Computed values

GLLB-SC run on HfSH2 (I4mm) finished: theoretical bandgap energy = 1.23 eV